Calculated properties

At the ωB97M-V/C-PCM//B3LYP-D4 with no outer waters and a literature proton hydration energy level, the dissociation of aqueous [Cu(C2H3N3)(H2O)5]²⁺ into [Cu(C2H2N3)(H2O)5]⁺ and H⁺ (ligand, in any protonation state: 1,2,4-triazole) (remark: the same calculation in ωB97M-V/SMD missed its lab check) shows a pKa at 25 °C of 3.2.
At the DLPNO-CCSD(T)/CBS//B3LYP-D4 plus ωB97M-V/SMD solvation with no outer waters and a literature proton hydration energy level, the aqueous equilibrium [GeF3(OH)(H2O)2] ⇌ [GeF3(OH)2]⁻ + H2O + H⁺ (remark: the same calculation in ωB97M-V/SMD missed its lab check; the method's mean absolute error on like measurements is 4.4 log units) shows a pKa at 25 °C of -5.2.
At the r2SCAN-D4/SMD//B3LYP-D4 with 12 explicit outer waters level, the dissociation of aqueous [Ni(C2H3N3)(H2O)5]²⁺ into [Ni(C2H2N3)(H2O)5]⁺ and H⁺ (ligand, in any protonation state: 1,2,4-triazole) (remark: the same calculation in ωB97M-V/SMD missed its lab check; the method's mean absolute error on like measurements is 2.6 log units) shows a pKa at 25 °C of 3.7.
According to PBE0-D3(BJ)/SMD//B3LYP-D4 with 12 explicit outer waters, the dissociation of [Ni(C6H5O7)(H2O)3]⁻ into [Ni(C6H5O7)(OH)(H2O)2]²⁻ and H⁺ in water (ligand, in any protonation state: citrate) (remark: the same calculation in ωB97M-V/SMD missed its lab check; the method's mean absolute error on like measurements is 2.2 log units) has a pKa at 25 °C of 8.7.
According to PBE0-D3(BJ)/SMD//B3LYP-D4 with no outer waters and a literature proton hydration energy, [In(NH2OH)(H2O)5]³⁺(aq) ⇌ [In(NH2OH)(OH)(H2O)4]²⁺(aq) + H⁺(aq) (ligand, in any protonation state: hydroxylamine) (remark: the same calculation in ωB97M-V/SMD missed its lab check; the method's mean absolute error on like measurements is 4.1 log units) has a pKa at 25 °C of -0.3.
According to PBE0-D3(BJ)/SMD//B3LYP-D4 with no outer waters and a literature proton hydration energy, the dissociation of aqueous [Ga(H2PO4)(H2O)5]²⁺ into [Ga(H2PO4)(OH)(H2O)4]⁺ and H⁺ (ligand, in any protonation state: phosphate) (remark: the same calculation in ωB97M-V/SMD missed its lab check; the method's mean absolute error on like measurements is 4.1 log units) has a pKa at 25 °C of 0.5.
At the ωB97M-V/SMD//B3LYP-D4 with 12 explicit outer waters level, the reaction [Ge(C4H4O6)(OH)2(H2O)] + H2O ⇌ [Ge(C4H4O6)(OH)3(H2O)]⁻ + H⁺ in aqueous solution (ligand, in any protonation state: L-tartrate) (remark: this method missed its lab check; the method's mean absolute error on like measurements is 1.6 log units) shows a pKa at 25 °C of 0.5 and a standard Gibbs energy of reaction at 25 °C of 2.7 kJ/mol.
According to r2SCAN-D4/SMD//B3LYP-D4 with no outer waters and a literature proton hydration energy, the dissociation C6H5N3 ⇌ C6H4N3⁻ + H⁺ in water (ligand, in any protonation state: benzotriazole) (remark: the same calculation in ωB97M-V/SMD missed its lab check; the method's mean absolute error on like measurements is 3.4 log units) has a pKa at 25 °C of 12.5.